Computed values

Within r²SCAN on HSE06 geometries, an interstitial Ta atom (Ta_i) in α-Al2O3 (R-3c, no. 167) (charge +2, spin 1/2, about Ci symmetry, nucleus: Al with 6 O at 1.82 to 2.02 Å, 3.71 Å from the atom with the most spin, mean of 4 alike) (remark: this charge is never the stable one) is found to have a quadrupole coupling constant CQ(²⁷Al) of -3.12 MHz and a spin density integrated over the atom's Voronoi cell of 0.003 electrons. The Hf–Zr complex (HfAl–ZrAl) in AlN (charge -1, spin 1/2, about Cs symmetry, nucleus: Al with 4 N at 1.83 to 1.90 Å, 3.22 Å from the atom with the most spin, mean of 2 alike) was studied in PBEsol on HSE06 geometries, where its quadrupole coupling constant CQ(²⁷Al) equals -3.29 MHz and its spin density integrated over the atom's Voronoi cell equals 0.005 electrons.